RPBE//rev-vdW-DF2 predicts that CH2CHC* → CHCHC* + H* on the Al-terminated Ni2Al3(10-11) surface (remark: not checked against measurements) has a surface reaction energy ΔE, each adsorbate in its own cell of 0.02 eV.